First-principles data

ZrO2 (polar orthorhombic, No. 29) doped with Al on 3.12% of cation sites and Cl on 1.56% of anion sites, stress-free, one quasi-random Zr31AlO63Cl cell, uniform polarization reversal with oxygen crossing the cation planes, through Pbcm
functional: r²SCAN
remark: not checked against measurements
switching barrier: 140.1 meV per formula unit
energy of the reversed state relative to the start, with the dopants left in place: 0.1 meV per formula unit
spontaneous polarization (half the charge switched along c): 71.4 μC/cm²

α-cristobalite SiO2(101) at a hydroxyl coverage of 4.9 nm⁻² (one OH per silanol Si), reaction O-GeMe3* + H → O-GeMe2* + CH4 (ligand's removal by a hydrogen atom; following O-H* + GeMe4 → O-GeMe3* + CH4; the grafted Ge is bonded to one O of the surface), 1.63 nm² cell
functional: RPBE//r2SCAN+rVV10
remark: not checked against measurements
activation barrier (from the adsorbed state): 0.42 eV
transition-state energy (relative to the separated reactants): 0.57 eV
reverse barrier (from the adsorbed products): 1.90 eV
overall barrier (largest rise from any state to a later one, desorption included): 0.57 eV

the reaction hfac* + NH3* → Hhfac* + NH2* on Ir(100), Hhfac: hexafluoroacetylacetone (enol), hfac: hexafluoroacetylacetonate
functional: harmonic transition-state theory on optB88-vdW//rev-vdW-DF2
remark: the same calculation in rev-vdW-DF2 missed its lab check on barriers
log10 of the backward rate constant in s⁻¹ (300 °C, per site at unit coverages): 4.5

BN in F-43m, C on B's site next to Mg on B's site, charge -2, C1 symmetry, local vibrational mode: the only one
functional: RPBE at r2SCAN's lattice
remark: may lie within the host's longitudinal optical band
harmonic wavenumber: 1342 cm-1